DFT results

| Crystal | Symmetry | Method | Density of states within about 0.2 eV of the Fermi level [states/eV per atom] |
|---|---|---|---|
| IrCuAl$_2$ | Cmme, #67 | rev-vdW-DF2 | 0.082 |